isolated neutral Xe–Cs atom pair, lowest electronic state found, relative to the separated-atom limit / scalar-relativistic r2SCAN (remark: not checked against measurements) / interaction energy at a separation of 0.8 Å 826.2 eV / interaction energy at a separation of 0.9 Å 539.5 eV / interaction energy at a separation of 1 Å 360.5 eV / interaction energy at a separation of 1.1 Å 250.0 eV / interaction energy at a separation of 1.2 Å 178.4 eV / interaction energy at a separation of 1.3 Å 129.9 eV
an isolated pair of neutral O and Re atoms, lowest electronic state found, relative to the separate atoms / scalar-relativistic r2SCAN (remark: not checked against measurements) / interaction energy at a separation of 0.5 Å 880.3 eV / interaction energy at a separation of 0.6 Å 477.8 eV / interaction energy at a separation of 0.7 Å 262.1 eV
isolated neutral Mn–Bi atom pair, lowest electronic state found, relative to the separated-atom limit / scalar-relativistic LDA (remark: not checked against measurements; lacks spin-orbit coupling, which matters here) / interaction energy at a separation of 1 Å 193.9 eV / interaction energy at a separation of 1.1 Å 126.9 eV / interaction energy at a separation of 1.2 Å 82.75 eV / interaction energy at a separation of 1.3 Å 53.75 eV / interaction energy at a separation of 1.4 Å 35.13 eV / interaction energy at a separation of 1.5 Å 22.48 eV
an isolated pair of neutral Al and As atoms, lowest electronic state found, relative to the separate atoms / scalar-relativistic Hartree-Fock (remark: not checked against measurements) / interaction energy at a separation of 0.2 Å 8202.1 eV / interaction energy at a separation of 0.25 Å 5146.1 eV / interaction energy at a separation of 0.3 Å 3368.2 eV / interaction energy at a separation of 0.35 Å 2277.4 eV / interaction energy at a separation of 0.4 Å 1595.4 eV / interaction energy at a separation of 0.45 Å 1158.3 eV